Simulation summary

At the HSE06 + SOC level, holes in Mg₃CaSi₄O₁₂ (#5) shows a S (300 K, doping 1e+18 cm⁻³) of 753 μV/K, a S (300 K, doping 1e+19 cm⁻³) of 554 μV/K, a S (300 K, doping 1e+20 cm⁻³) of 356 μV/K and a S (300 K, doping 1e+21 cm⁻³) of 161 μV/K.
According to HSE06 + SOC, electrons in Ag(C4H4N2)(NO2) (C2/c) has a (PF/τ)_max (300 K) of 6.3 ×10¹⁰ W/(m K² s), a (PF/τ)_max (600 K) of 15 ×10¹⁰ W/(m K² s) and a (PF/τ)_max (900 K) of 20 ×10¹⁰ W/(m K² s).
At the r²SCAN level, half-Heusler lithium zinc arsenide (#216) shows an enthalpy of formation of -0.63 eV/atom.
At the r2SCAN+rVV10 level, Ba₄SiAs₄ (#218) shows a Ba RMS displacement per axis at 0 K of 0.042 Å, a Si RMS displacement per axis at 0 K of 0.050 Å and an As RMS displacement per axis at 0 K of 0.046 Å.